{"formula": "rhombohedral LaY₃Zn₃Ga", "sg": "R3̄m, rhombohedral", "case": "R3̄m-type order, 25% pairs of dissimilar atoms", "xc": "DFT-r2SCAN", "formation energy from the elements [eV/atom]": -0.45}
{"formula": "Ti3HfC3", "sg": "Cmcm", "xc": "DFT (LDA)", "remark": "doubtful: it includes the strain energy of another functional's geometry", "formation energy from the elements [eV/atom]": -0.81}
{"formula": "monoclinic Cd₂Hg₂S₃Se", "sg": "Pm, monoclinic", "xc": "DFT-PBEsol", "formation energy from the elements [eV/atom]": -0.42}
{"formula": "hexagonal RuN₃O₃Cl", "sg": "P6₃mc, hexagonal", "xc": "SevenNet-0 (machine-learned potential)", "remark": "doubtful: it includes the strain energy of another functional's geometry", "formation energy from the elements [eV/atom]": -0.21}